Calculated properties

HSE06 gives KScSe₂(112̄0) surface in R3m (13.8 Å film) a conduction band minimum below the vacuum level of 2.38 eV.
PBEsol predicts that a (112̄0) surface slab of RbNaTlBi (about 11 Å thick (on the ordered crystal's own axes), with In for the outermost Na) has a conduction band minimum below the vacuum level of 3.15 eV.
PBEsol predicts that CaTiN₂(100) surface in Pmmn (5.4 Å film) has a conduction band minimum below the vacuum level of 2.09 eV.
r²SCAN+D3(BJ)-ATM predicts that Sr₂YSbO₆(112̄0) surface in R3̄ (11.7 Å film) has a conduction band minimum below the vacuum level of 2.93 eV.